Calculated properties

We ran r2SCAN on Sr2Al (space group I4/mmm) and found that its volume is 38.9 Å³/atom.

We ran r2SCAN+U on CoGa2IrO8 (space group Cmmm) and found that its average partial charge on cobalt by Bader partitioning is 1.72 e, its average partial charge on gallium by Bader partitioning is 2.04 e, its average partial charge on iridium by Bader partitioning is 2.26 e and its average partial charge on oxygen by Bader partitioning is -1.01 e.

When Hf2RhSi2 (space group P4/mbm) is calculated with r2SCAN, the imaginary dielectric function ε_2 (interband only) at 0.5 eV is 7.0, the imaginary dielectric function ε_2 (interband only) at 0.75 eV is 15, the imaginary dielectric function ε_2 (interband only) at 1 eV is 18, the imaginary dielectric function ε_2 (interband only) at 1.25 eV is 20, the imaginary dielectric function ε_2 (interband only) at 1.5 eV is 21 and the imaginary dielectric function ε_2 (interband only) at 2 eV is 23.

We ran r2SCAN on Ti2WAl (space group Fm-3m) and found that its shear modulus is 62.0 GPa, its modulus of elasticity in tension is 165 GPa, its Poisson's ratio ν is 0.33, its ρ is 8.00 g cm⁻³, its B is 166 GPa and its universal anisotropy is 0.11.